*CH3CH2I → *CH2CH2I + *H on CH2CHCH2*-precovered Rh(111), 3.0 CH2CHCH2* nm⁻², 1.01 nm² cell / r2SCAN+rVV10//rev-vdW-DF2 (remark: the same calculation in rev-vdW-DF2 missed its lab check on clean surfaces' barriers; the layer rearranges into a higher form than its reference, and a lower one may exist; an adsorbed state may be short-lived; the slab's lower magnetic state isn't used) / reverse activation energy relative to the separately adsorbed products 0.77 eV